At the vdW-DF2 level, TlCdCrF6 (#149) shows a hole mass (harmonic mean over directions) of 3.324 m_e and a largest spin moment on one atom of 2.710 μB.

According to LDA, CO2-III (#64) (at 1 GPa) has a hole mass (harmonic mean over directions) of 2.788 m_e.